First-principles data

Fe2 Ni2 Pd1 Pt2 (No. 12), (001) face, 11.7 Å thick by r2SCAN meta-GGA => average distance from each atom to its closest neighbor 2.538 Å, z_max − z_min of the slab's atomic positions 10.58 Å, shortest interatomic contact 2.491 Å
Pb1 Sr3 Te4 (No. 123), (110) face, 6.6 Å thick by HSE06 hybrid DFT => average distance from each atom to its closest neighbor 3.208 Å, z_max − z_min of the slab's atomic positions 3.552 Å, shortest interatomic contact 3.005 Å